Calculated properties

When the band of the O-H stretch of hydrogen-bonded OH bonded to Si (the lower in wavenumber of 2 such; one mode per cell) at the reacting site before the step O-H* + SiMe3(NEt2) → O-SiMe2(NEt2)* + CH4 on amorphous SiO2 with 4.1 OH per nm² (1.5 nm² cell) is calculated with r²SCAN+rVV10 (remark: one small patch, and a learned potential made the glass), the ⟨d⟩ of the stretching bonds is 0.978 Å, the longitudinal interatomic force constant (Cartesian IFC) of the bond is 41.0 eV/Å² and the HB length (H...O) is 1.68 Å.